Simulation summary

crystal, symmetry, system, theory, remark, result, experiment
Al6WTi, "C2/m, No. 12", -, DFT-PBE, -, "near-Fermi-level density of states (DOS, window half-width ≈ 0.4 eV) 0.306 states/eV per atom", -
Al2CO(100) surface, "Ima2, No. 46", 7.9 Å thick, PET-OMat-S (machine-learned potential), -, surface energy 1.51 J/m^2, -
YSe, "I4/mmm, No. 139", "point defect V_Y^{×}, 32-atom supercell at -2% (001) epitaxial strain", DFT-PBEsol, -, average nearest-neighbor outward relaxation at the defect site -0.086 Å; displacement d_max of the most displaced host atom 0.101 Å, -
AlScGaInO6, "Cm, No. 8", -, MACE-MPA-0 (machine-learned potential), -, heat of formation -2.64 eV atom⁻¹, -
ZrO2, -, "(101) slab, approx. thickness 15 Å, Se instead of the outermost O", HSE06@PBE, -, theoretical electronic band gap 2.42 eV, -
Al5GaN6, "Cm, No. 8", -, DFT-PBE, -, lattice parameter a 11.50 Å; cell length b 3.146 Å; lattice parameter c 7.438 Å, -
GeSiN2O, "P21, No. 4", -, HSE03, -, theoretical widest DOS gap near the Fermi level E_F 5.157 eV; theoretical HOMO-LUMO gap 5.157 eV, -
3C-SiC, -, -, MACE-MPA-0 (machine-learned potential), -, heat of formation -0.28 eV atom⁻¹, "formation enthalpy = -65.3 kJ/mol (β, cubic, 298 K)"
K4AgAuSbAs, Cm, -, vdW-DF-C09, -, theoretical electronic band gap 1.15 eV, -
ordered Ta0.2Nb0.8N, "Amm2, No. 38", "point defect C_N (site 3 of 5), 20% C substitution", DFT (LDA), -, "near-Fermi-level density of states (DOS, window half-width ≈ 0.4 eV) 0.328 states/eV per atom", -
Pt5Ba, "P6/mmm, No. 191", "point defect Zn_Pt (6-fold site), 10% Zn substitution", vdW-DF, "doubtful: the average over energy may be far from the value at the Fermi level itself, and can even change the other way", "near-Fermi-level density of states (DOS, window half-width ≈ 0.4 eV) 0.652 states/eV per atom", -
ordered Sn0.5Si0.5O2, "Cmmm, No. 65", "point defect V_Si^{×}, +1.5% biaxial strain in the (001) plane ({001} in the parent tetragonal cell), 24-atom supercell, referenced to the pure elements", SevenNet-0+D3(BJ) (machine-learned potential), -, formation energy E_f 13.40 eV, -
ordered MoS1.5Se0.5, "Pmn21, No. 31", "point defect V_Mo^{×} (next to 3 S and 3 Se), 24-atom cell, chemical potentials of the pure elements", PBE+D3(BJ), -, formation energy E_f 5.83 eV, -
Sn3GeO8, Immm, -, HSE06+D3(BJ), -, theoretical widest DOS gap near the Fermi level E_F 2.979 eV; theoretical HOMO-LUMO gap 2.979 eV, -
ZrTa4C5, R-3m, "Cl substituting for C (site 2 of 3), 1 in 20", DFT-PBEsol, -, substitutional energy 2.08 eV, -
Mg2PBr, "R3m, No. 160", "point defect Si_P, 1 of 7 replaced", DFT-PBE, -, theoretical HOMO-LUMO gap 0.000 eV, -